First-principles data

Na3LiMo2O6 (space group P-1, #2) was studied in r2SCAN+U, where its hole mass along an axis tilted 8° from [1−10] equals 2.4 m_e, its m* of holes at 19° from the normal to (001) equals 8.8 m_e and its hole mass along an axis tilted 9° from [111] equals 14 m_e.
Within r2SCAN, La2MnGe3 (space group Pmm2, #25) is found to have a DOS(E_F) of 0.48 per eV per atom.